According to r2SCAN+SOC, face-centered cubic Pd has an average DOS within approximately ±0.2 eV of the Fermi level of 2.123 states/eV per atom and a Fermi-surface average of vF of 2.894 10⁵ m/s. According to PET-OMAD-S (machine-learned potential), MgPt2 in Fd-3m has a polycrystalline longitudinal sound velocity of 4.475 km s⁻¹, a polycrystalline transverse sound velocity of 2.353 km s⁻¹ and a Debye temperature ΘD from the average sound velocity of 305.4 K.